With r2SCAN+rVV10 with HSE06 band edges, we obtain for an I-42d CuGaSe2(110)/Fd-3m Ge(110) stack a hole barrier from CuGaSe2 into Ge of -0.874 eV and an electron barrier from Ge into CuGaSe2 of -0.181 eV. In experiments on the interface of Ge with CuGaSe2, the valence band offset is 0.62 eV (in size, amorphous Ge on fractured CuGaSe2, staggered gaps, photoemission).
Calculations on a Cmc2_1 Sr2Nb2O7(010)/P6_3/mmc AgAlO2(10-10) stack with r2SCAN+rVV10 with HSE06 band edges yield a hole barrier from Sr2Nb2O7 into AgAlO2 of -2.09 eV and an electron barrier from AgAlO2 into Sr2Nb2O7 of -0.916 eV.
Calculations on a P6_3mc BeO(10-10)/F-43m NbFeSb(100) stack with r2SCAN+rVV10 with HSE06 band edges yield a hole barrier from BeO into NbFeSb of -4.32 eV and an electron barrier from NbFeSb into BeO of 4.02 eV.
Calculations on F-43m SiGe(110) on P63mc AlN(11-20) with r2SCAN+rVV10 with HSE06 band edges yield a hole barrier from SiGe into AlN of 3.22 eV and an electron barrier from AlN into SiGe of -1.41 eV.
Calculations on a F-43m BeTe(100)/P4_2/mnm MgF2(100) stack with r2SCAN+rVV10 with HSE06 band edges yield a hole barrier from BeTe into MgF2 of 7.25 eV and an electron barrier from MgF2 into BeTe of 4.53e-05 eV.
With r2SCAN+rVV10 with HSE06 band edges, we obtain for a Fd-3m Ge(100)/P-62m SrP(10-10) stack a hole barrier from Ge into SrP of 0.526 eV and an electron barrier from SrP into Ge of 0.0611 eV.
With r2SCAN+rVV10 with HSE06 band edges, we obtain for a Pnma YCuS2(101)/P4/nmm SnO(001) stack a hole barrier from YCuS2 into SnO of -1.26 eV and an electron barrier from SnO into YCuS2 of 1.14 eV.
With r2SCAN+rVV10 with HSE06 band edges, we obtain for a P-4m2 Si3Ge(112) [diamond structure (110)]/I-42d CuInS2(110) stack a hole barrier from Si3Ge into CuInS2 of 0.713 eV and an electron barrier from CuInS2 into Si3Ge of 0.349 eV.
Calculations on R-3 ZnSnF6(01-12) on R-3m AgScO2(0001) with r2SCAN+rVV10 with HSE06 band edges yield a hole barrier from ZnSnF6 into AgScO2 of -5.71 eV and an electron barrier from AgScO2 into ZnSnF6 of -2.90 eV.
With r2SCAN+rVV10 with HSE06 band edges, we obtain for R-3m CaGa2As2(11-20) on F-43m InP(110) a hole barrier from CaGa2As2 into InP of 1.53 eV and an electron barrier from InP into CaGa2As2 of 0.546 eV.
Calculations on a P6_3mc AlN(10-10)/I4/mmm Ba2HfS4(001) stack with r2SCAN+rVV10 with HSE06 band edges yield a hole barrier from AlN into Ba2HfS4 of -0.00393 eV and an electron barrier from Ba2HfS4 into AlN of 4.02 eV.
With r2SCAN+rVV10 with HSE06 band edges, we obtain for a Fd-3m ZnAl2O4(110)/Pm-3m SrTiO3(110) stack a hole barrier from ZnAl2O4 into SrTiO3 of 0.00218 eV and an electron barrier from SrTiO3 into ZnAl2O4 of 2.71 eV.
With r2SCAN+rVV10 with HSE06 band edges, we obtain for a R-3m TlErS2(0001)/R-3m NaErS2(0001) stack (remark: 4f levels left out) a hole barrier from TlErS2 into NaErS2 of 1.19 eV and an electron barrier from NaErS2 into TlErS2 of -0.141 eV.
Calculations on C2/m As2Te3(001) on Fd-3m Si(100) with r2SCAN+rVV10 with HSE06 band edges yield a hole barrier from As2Te3 into Si of 0.484 eV and an electron barrier from Si into As2Te3 of 0.0337 eV.
Calculations on a F-43m InSb(100)/Fm-3m PbTe(100) stack with r2SCAN+rVV10 with HSE06 band edges yield a hole barrier from InSb into PbTe of 0.503 eV and an electron barrier from PbTe into InSb of 0.206 eV.
Calculations on a P6_3/mmc LiO(0001)/Fm-3m Li2O(111) stack with r2SCAN+rVV10 with HSE06 band edges yield a hole barrier from LiO into Li2O of -0.369 eV and an electron barrier from Li2O into LiO of -2.67 eV.